Relaxed structures from a DFT study of the aqueous cleavage of the Si-N bond of SiF3-NHSiH3 (a cluster model of silicon nitride) by H3PO4; no further explicit waters

They can include metastable forms and fragments. Learned potentials proposed many of the starting structures.

The reactants' complex (3 F, 7 H, 1 N, 4 O, 1 P and 2 Si atoms, singlet), relaxed in B3LYP-D4 in a continuum of water:
18
pbc="F F F"
F -2.272 1.73 -0.309
Si -2.199 0.149 -0.475
F -3.692 -0.399 -0.342
F -1.852 -0.114 -2.011
N -1.179 -0.547 0.639
Si -0.961 -2.225 1.067
O 2.597 -0.153 -0.418
P 1.823 1.174 -0.058
O 1.126 1.193 1.241
O 0.761 1.453 -1.197
O 3.024 2.179 -0.238
H -0.466 0.093 1.023
H -1.937 -3.006 0.272
H 0.422 -2.651 0.742
H -1.2 -2.436 2.514
H 2.093 -0.976 -0.284
H 2.821 3.113 -0.054
H 1.091 1.423 -2.113

The products' complex (3 F, 7 H, 1 N, 4 O, 1 P and 2 Si atoms, singlet), relaxed in B3LYP-D4 in a continuum of water:
18
pbc="F F F"
F -2.691 -0.597 -1.604
Si -1.357 -1.429 -1.428
F -1.109 -2.209 -2.783
F -1.621 -2.507 -0.303
N 0.468 1.382 1.943
Si -0.276 -0.242 2.358
O 2.164 -0.035 -1.951
P 0.749 0.679 -1.733
O -0.116 -0.521 -0.999
O 0.07 0.984 -3.018
O 0.959 1.728 -0.693
H 1.369 1.53 2.418
H -1.579 -0.262 1.675
H -0.408 -0.253 3.827
H 0.672 -1.253 1.863
H 2.185 -0.663 -2.694
H -0.134 2.169 2.223
H 0.655 1.5 0.899

An intermediate (3 F, 7 H, 1 N, 4 O, 1 P and 2 Si atoms, singlet), relaxed in B3LYP-D4 in a continuum of water:
18
pbc="F F F"
F -3.164 -1.424 -0.169
Si -1.771 -0.516 -0.022
F -1.677 -0.276 -1.632
F -2.549 0.7 0.726
N -0.892 -1.713 0.808
Si 0.728 -1.719 1.433
O 1.367 0.631 -1.92
P 0.664 1.412 -0.767
O 1.717 2.064 0.186
O -0.075 2.497 -1.609
O -0.208 0.584 0.125
H -1.417 -2.572 0.973
H 1.747 -1.502 0.374
H 0.939 -3.068 2.017
H 0.947 -0.707 2.495
H 1.865 -0.168 -1.664
H 2.393 2.629 -0.233
H -0.613 3.148 -1.121

An intermediate (3 F, 7 H, 1 N, 4 O, 1 P and 2 Si atoms, singlet), relaxed in B3LYP-D4 in a continuum of water:
18
pbc="F F F"
F 1.883 0.642 1.197
Si 1.355 0.087 -0.229
F 2.024 -1.416 0.041
F 2.267 0.318 -1.545
N 0.566 1.825 -0.539
Si -0.958 2.232 0.385
O -0.122 -3.037 -0.792
P -0.961 -1.876 -0.125
O -2.334 -1.874 -0.646
O -0.196 -0.528 -0.374
O -0.814 -2.01 1.445
H 1.282 2.543 -0.364
H -0.866 1.565 1.695
H -0.978 3.702 0.526
H -2.089 1.746 -0.424
H 0.824 -3.044 -0.546
H -1.25 -2.785 1.842
H 0.367 1.91 -1.546
